DFT results

crystal  symmetry  method  formation energy per atom [eV atom⁻¹]
GeN4Si2  No. 148  r2SCAN+rVV10  -0.97